r2SCAN meta-GGA predicts that PtPdFe2 [Cmmm] has an absorptive part of the interband relative permittivity at 3 eV of 15 and an absorptive part of the interband relative permittivity at 5 eV of 6.6. r2SCAN meta-GGA gives ZnRh2Ti3 [P-3m1] an absorptive part of the interband relative permittivity at 0.5 eV of 82, an absorptive part of the interband relative permittivity at 0.75 eV of 61, an absorptive part of the interband relative permittivity at 1 eV of 46, an absorptive part of the interband relative permittivity at 1.25 eV of 39, an absorptive part of the interband relative permittivity at 1.5 eV of 23 and an absorptive part of the interband relative permittivity at 2 eV of 17. r2SCAN meta-GGA gives LaNiPdSb2 [P4/nmm] an absorptive part of the interband relative permittivity at 3 eV of 11 and an absorptive part of the interband relative permittivity at 5 eV of 9.3. r2SCAN meta-GGA gives G-phase Ni16Zr6Si7 an absorptive part of the interband relative permittivity at 3 eV of 15 and an absorptive part of the interband relative permittivity at 5 eV of 7.6.